Task: estimate the LDA result for HgLi<sub>2</sub>GeS<sub>2</sub>Se<sub>2</sub> (Fmm2) (-1% (001) biaxial strain) (remark: doubtful).
Answer: hole conductivity effective mass (directional harmonic mean) 0.998 m₀